Calculated properties

rhombohedral K3CuC4N4 in R3c, no. 161, point defect B_C (2-fold site), 1 in every 8 substituted | r2SCAN50 | calculated gap between filled and empty levels: 5.311 eV | net spin moment of the cell: 1 μB | largest spin moment on one atom: 0.303 μB
orthorhombic MgVO3 (magnesium vanadium oxide) in Cmcm, no. 63, point defect Nb_V, 1 in every 8 substituted | HISS | calculated gap between filled and empty levels: 2.663 eV | net spin moment of the cell: 8 μB | largest spin moment on one atom: 0.817 μB
monoclinic Si2C3 in Cm, no. 8, point defect F_C (site 6 of 6), 1 in every 30 substituted | TM | calculated gap between filled and empty levels: 0.179 eV
orthorhombic Ga2BiSbO8 in Cmmm, no. 65, point defect V_Bi^{×}, periodic cell with 48 atoms | HISS | calculated gap between filled and empty levels: 0.017 eV | net spin moment of the cell: 5 μB | largest spin moment on one atom: 0.798 μB
monoclinic TiSn3S4Se4 in Pm, no. 6, point defect Al_Sn (site 3 of 3), 1 in every 6 substituted | HSE06+D3(BJ) | calculated gap between filled and empty levels: 0.000 eV
orthorhombic ordered Ta0.25Nb0.75As0.125P0.875 in Amm2, no. 38, point defect P_i^{×}, periodic cell with 32 atoms | HSE06 | calculated gap between filled and empty levels: 0.000 eV
monoclinic Ag2HgSiS2Se2 in C2, no. 5, point defect Cl_S, 1 in every 8 substituted | vdW-DF3-opt1 | calculated gap between filled and empty levels: 0.000 eV
trigonal Sr9Sn3O2 (strontium tin oxide) in P-3m1, no. 164, point defect Bi_Sn (site 2 of 2), 1 in every 6 substituted | vdW-DF2 | calculated gap between filled and empty levels: 0.000 eV
CdZnSSe in P3m1, Cl substituting for S (next to 4 Cd), 25% Cl | r2SCAN | calculated gap between filled and empty levels: 0.000 eV
tetragonal Cs2AgCuBr6 (cesium silver copper bromide) in I4/mmm, no. 139, point defect Ba_Cs, dopant: Ba, 25% | SCAN+rVV10 | calculated gap between filled and empty levels: 0.000 eV
molybdite (MoO3), point defect Fe_Mo, dopant: Fe, 25% | HSE06 | calculated gap between filled and empty levels: 0.800 eV | net spin moment of the cell: 2 μB | largest spin moment on one atom: 1.890 μB
tetragonal Fr2MnCl4 (francium manganese chloride) in I4/mmm, no. 139, point defect V_Mn^{×}, periodic cell with 28 atoms | LC-ωPBE | calculated gap between filled and empty levels: 6.515 eV | net spin moment of the cell: 3 μB | largest spin moment on one atom: 4.601 μB
orthorhombic ordered In0.5Ga0.5Sb in Pmc2_1, no. 26, point defect Al_In, 1 in every 8 substituted | r2SCAN | calculated gap between filled and empty levels: 0.193 eV
monoclinic SnPt2S2Se4 in C2/m, no. 12, point defect As_Se (next to 3 Pt), 1 in every 12 substituted | vdW-DF-C09 | calculated gap between filled and empty levels: 0.000 eV
trigonal InGaAlSb3 (indium gallium aluminum antimonide) in P3m1, no. 156, point defect Hg_In (site 1 of 2), 1 in every 6 substituted | PBEsol | calculated gap between filled and empty levels: 0.000 eV
triclinic ordered Sn0.4Ge0.2Si0.4 in P1, no. 1, point defect V_Si^{×} (site 3 of 4), periodic cell with 30 atoms | PBEsol | calculated gap between filled and empty levels: 0.000 eV